## Zn₃SnSb₃ (R3̄, No. 148)
r2SCAN+rVV10 results
resistivity times mean free path along worst axis: 49.8 ×10⁻¹⁶ Ω m²

## Ca6In5Bi (Cmmm)
r2SCAN results
permittivity at 633 nm (ε1): -9.0
permittivity at 633 nm (ε2): 12

## Co₆Ga₅Al (Cmmm, No. 65)
r2SCAN results
electrons per atom (filled shells, Al 3p): 2.2
band centre from the Fermi level (filled shells, Al 3p): -4.60 eV

## Li₄HgAs₂ (R3̄m, No. 166)
r2SCAN shifted to the HSE06 gap results
refractive index at 589 nm (across c): 2.44
refractive index at 589 nm (along c): 4.07